At the PET-MAD-S 1.6 (machine-learned potential) level, the (10-10) face of hexagonal Pd6Sn2Si [No. 189] (18.0 Å film) shows a γ_surf of 1.3 J/m^2. According to DFT-PBEsol, the (100) surface of Fe3Al4 [I4/mmm] (5.9 Å film) has a γ_surf of 2.4 J/m^2. At the MACE-MPA-0 (machine-learned potential) level, the (101) face of tetragonal Fe5Al4Si [No. 123] (11.0 Å film) shows a γ_surf of 2.2 J/m^2. According to r2SCAN+SOC, the (010) face of orthorhombic V5Ru6Zn [No. 65] (6.3 Å film) has a γ_surf of 2.9 J/m^2.